Computed values

At the r2SCAN+rVV10 and r2SCAN level, trigonal elemental selenium (space group P3₁21, No. 152) shows a position of the strongest Raman peak of 222 cm-1, a percent area of the most intense Raman band of 45, a differential Raman cross section per unit volume of the strongest line of 37000 ×10⁻⁹ per cm per sr, a summed Raman efficiency ΣS_i (all peaks) of 83000 ×10⁻⁹ per cm per sr and an average electronic dielectric constant of 10.70. Experimentally, it has an electronic permittivity of 7.7 (trigonal, in the basal plane).
At the r2SCAN with spin–orbit coupling level, holes in CsCl-type TlI (space group Pm-3m) (remark: The undoped crystal's own electrons and holes change the coefficient by 10 μV/K or more up to 10¹⁸ per cm³ at 900 K, and the second set's often at heavier doping and lower temperature too. Those values hang on the gap, and on giving electrons and holes the same relaxation time. r2SCAN usually makes a gap too narrow. HSE06 gives these bands a gap of 1.26 eV) shows a 600 K Seebeck coefficient when doped to 1e+18 carriers per cubic centimeter of 782 μV/K, a 600 K Seebeck coefficient when doped to 1e+19 carriers per cubic centimeter of 584 μV/K, a 600 K Seebeck coefficient when doped to 1e+20 carriers per cubic centimeter of 388 μV/K and a 600 K Seebeck coefficient when doped to 1e+21 carriers per cubic centimeter of 197 μV/K.
According to r2SCAN, ZnIn₂TeS₃ (space group P1, No. 1) has a powder SHG coefficient of 29.1 pm/V, a maximum second-order NLO coefficient d for co-polarized fundamental and SH waves of 52.3 pm/V and a Miller's rule coefficient Δ of 0.183 pm/V.
According to r2SCAN, strontium thioaluminate (SrAl₂S₄) (space group Fddd, No. 70) (300 K) has a lattice thermal conductivity along the a axis of 4.1 W/mK, a κL along b of 3.3 W/mK and a c-axis phonon thermal conductivity kph of 1.9 W/mK.
According to HSE06 with spin–orbit coupling, holes in half-Heusler TiPdSn (space group F4̄3m, No. 216) has a 900 K Seebeck coefficient when doped to 1e+18 carriers per cubic centimeter of -29 μV/K, a 900 K Seebeck coefficient when doped to 1e+19 carriers per cubic centimeter of 323 μV/K, a 900 K Seebeck coefficient when doped to 1e+20 carriers per cubic centimeter of 382 μV/K and a 900 K Seebeck coefficient when doped to 1e+21 carriers per cubic centimeter of 197 μV/K.
According to r2SCAN, CuGaTeSe (space group Cc) has an explicit (electron-phonon) part of the temperature derivative of the energy gap at room temperature of -0.12 meV/K, a band gap ZPR at fixed lattice parameters of -20 meV and a phonon-induced band gap shift at room temperature (fixed lattice, including zero-point motion) of -46 meV.
At the r2SCAN level, Ta4Ir5Sb5 (space group I-4) (remark: signs depend on the cell's orientation) shows a linear electrooptic coefficient r41 (electronic only) of -0.01 pm/V, a linear electrooptic coefficient r63 (electronic only) of -0.01 pm/V, a linear electrooptic coefficient r51 (electronic only) of -0.03 pm/V and a linear electrooptic coefficient r13 (electronic only) of -0.03 pm/V.
At the r2SCAN level, Na4MgSi2Se6 (space group C2) (remark: signs depend on the cell's orientation) shows a Pockels tensor component r12 of 0.11 pm/V and a Pockels tensor component r63 of -0.11 pm/V.